DFT results

compound & symmetry & system & functional & remark & result \\
\hline
(10-10) face of AlN whose topmost Al atoms each carry one NH$_{2}$ and whose topmost N atoms each carry one H & - & band of the symmetric N-H stretch of weakly hydrogen-bonded NH2 bonded to Al (3 modes per cell) at the reacting site after the step N-H* + HfCl4 → N-HfCl3* + HCl, 0.9 nm² cell & HSE06-D3(BJ) & the product may have lower forms & harmonic vibrational frequency (intensity-weighted average) 3525 1/cm \\
a-InGaZnO$_{4}$ model prepared by cooling at 3 K/ps & - & In atom (bonded to 6 O; to 5 O without the defect; 3.92 Å from the defect) at an O vacancy (charge +2; the missing O was bonded to 2 Ga and 1 Zn; nearest metals Ga at 1.9 Å, Zn at 1.9 Å, Ga at 2.0 Å, Zn at 3.2 Å and Zn at 3.3 Å) & r2SCAN & not checked against measurements; a learned potential made the glass; without the cell's charged background, about 0.2 eV higher per unit of positive charge; with the core hole its sign may differ & initial-state chemical shift of the In 1s binding energy from its mean in the defect-free film 0.30 eV; In 1s binding energy shift without final-state effects, relative to the same atom in the absence of the defect -0.24 eV \\
Ti substituting for Al at the coincidence interface of Al3Sc(111) with O-terminated α-quartz SiO2(0001) & - & one solute atom per 0.87 nm², matched at 3:4 surface cells, rotated by 30°, SiO2 strained by 1.7% and 1.7% & PBEsol & not checked against measurements; an idealized interface, with no sites tried inside the SiO2; the partner has distorted; a lower structure may exist & energy change on moving the solute from a substitutional site in bulk Al$_{3}$Sc to the most stable segregation site -0.52 eV \\
Lu1 Si1 & Cmcm & C at an interstitial site & r2SCAN & - & point-defect relaxation volume from a 192-site supercell calculation 6.0 Å3; minimum interatomic distance between the defect atom and Si 2.03 angstrom; Bader charge on the C point-defect atom -2.26 e \\
wurtzite GaN with La on 8.33% of the cation sites & - & (0001) film at +3% biaxial strain, one quasi-random Ga44La4N48 cell, single domain & LDA & not checked against measurements & piezoelectric coefficient e$_{33}$ 1.36 C/m²; piezoelectric coefficient e$_{31}$ -0.24 C/m²; piezoelectric coefficient e$_{15}$ -0.21 C/m²; effective e$_{31}$ of a clamped film -0.66 C/m² \\
(10-10)-oriented β-Si$_{3}$N$_{4}$ with HCl adsorbed on its bare surface to an areal density of 4.5 nm⁻² & - & reaction HCl(g) → HCl(surface, split or whole), 1.32 nm² cell & HSE06//r²SCAN+rVV10 & not checked against measurements; a rebuilt layer, which a real surface needn't reach & average reaction energy from zero to this coverage -3.68 eV; mean reaction energy between 3.0 nm⁻² and this coverage -2.80 eV \\
Ge1 Hf1 Os1 & P-62m & r2SCAN structure & r²SCAN with spin–orbit coupling + Boltzmann transport with a constant mean free path & the same calculation in r2SCAN missed its lab check; so anisotropic that a polycrystal's value can lie far from the mean & apparent carrier concentration from the magnitude of the mean Hall coefficient at 295 K 1.09 ×10²² cm⁻³ \\
amorphous SiO2 with 4.1 OH per nm² & - & reaction O-H* + HfI4 → O-HfI3* + HI, 1.45 nm² cell & r²SCAN+rVV10 & one patch of a glass that a learned potential made; the slab has a lower form & net Bader charge of the reacting O atom at the TS -1.45 e; net Bader charge of the reacting H atom at the TS 0.32 e; net Bader charge of the reacting Hf atom at the TS 2.27 e; net Bader charge of the reacting I atom at the TS -0.38 e \\
fcc Rh symmetric tilt Σ5 (210)/[001] GB with F solute & - & substituting for Rh 0.9 Å from the boundary plane, one solute atom per 0.81 nm² & r2SCAN & this method missed its lab check & impurity segregation energy with respect to the substitutional position in bulk Rh (negative = attractive) -1.30 eV \\
Si(110), with one H on each top Si atom & - & reaction Si-H* + PH3 → Si-PH2* + H2, 1.25 nm² cell, gas at 10 Pa & transition-state theory on rev-vdW-DF2//r²SCAN+rVV10 & this method missed its lab check on sticking probabilities; with estimated vibrations & log10 of the net turnover frequency in s⁻¹ at 150 °C, neglecting competing reactions -20.6; log10 of the net turnover frequency in s⁻¹ at 250 °C, neglecting competing reactions -16.3; log10 of the net turnover frequency in s⁻¹ at 350 °C, neglecting competing reactions -13.3; log10 of the net turnover frequency in s⁻¹ at 450 °C, neglecting competing reactions -11.2 \\
free-standing (112) slab of tetragonal (P42/nmc) Hf$_{0.5}$Zr$_{0.5}$O$_{2}$ with 8 cation layers & - & indexed on a 3.6 × 3.6 × 5.2 Å cell, Hf and Zr in alternate planes, with 1 × (O replaced by 2 F) on each face per 37 Å² cell & r²SCAN on r²SCAN+rVV10 geometries & not checked against measurements; the film left that phase as it relaxed, and what it became depends on the search & excess energy normalised to surface area, averaged over both sides, taking the crystal and free HF and H$_{2}$O at 0 K as zero 0.130 J/m^2; energy with respect to the bulk monoclinic (P21/c) phase and isolated HF and H$_{2}$O molecules at 0 K 151.4 meV per cation; abs. face-to-face vacuum-level offset 0.00 eV \\
a 2-atom Ta cluster on bare TiN(111), ending in Ti & - & lowest flat-lying form & PBEsol & includes a change of the slab's own moment; the program warned about an electronic state; the slab's magnetism may be an artefact & r$_{min}$(Ta-Ta) within the cluster 2.42 angstrom; minimum distance to surface Ti atoms 2.47 angstrom; cluster net charge from Bader analysis -1.11 e; net Hirshfeld spin moment of the cluster 0.0 μB; E$_{adh}$ (vs. isolated cluster at its as-adsorbed geometry, positive if bound) 10.06 eV \\
hydroxylated monoclinic HfO2(-111), with 2.3 terminal OH and 2.3 bridging OH per nm² & - & S atom (bonded to H and C, and to Hf of the surface; donating an H bond to O) of intact adsorbed HexSH, coverage 0.76 per nm² & r²SCAN on r²SCAN+rVV10 geometries & - & ground-state Bader charge of S -0.19 e; QTAIM charge of S in the presence of the core hole, including the hole's charge -0.14 e; extra electrons in the adsorbate's Bader volumes with the core hole relative to the ground state (overestimate of charge transfer) 0.20 \\
gas-phase reaction MoOCl4 + cyclo[OSiH2OSiH2OSiH2] → MoO(OSiH2OSiH2OSiH2Cl)Cl3 & - & second reactant: a molecular model of a siloxane ring of three Si; surface modeled: silica & r²SCAN-D4//ωB97X-D3(BJ) & not checked against measurements & activation enthalpy at 298 K relative to the separated reactants on the singlet surface 67.5 kJ mol⁻¹ \\
Hf(NMe2)4 adsorbed on hydroxylated monoclinic ZrO2(-111), with 4.5 bridging OH per nm² & - & coverage 0.75 per nm², intact & RPBE-D3//r²SCAN+rVV10 & not checked against measurements; a bond of the surface opens & E$_{ads}$ (negative for stable adsorption) -2.40 eV \\
shorted parallel-plate capacitor made of (0001)-oriented WZ AlN and (111)-oriented, hafnium-terminated HfN electrodes & - & 8 cation planes thick, rock-salt HfN strained to fit the film, abrupt single-domain model, at the interface that the polarization points away from & r²SCAN+rVV10 & not checked against measurements & film–electrode spacing, measured from the outermost cations to the first electrode plane 2.34 angstrom; buckling of the interfacial electrode plane 0.00 angstrom; σ$_{Bader}$ (electrode half next to the interface) 6.95 e/nm²; average atoms-in-molecules (AIM) charge q(N) of the film's outermost nitrogen -2.36 e; max. height of film N above the film's terminating cation layer 0.64 angstrom \\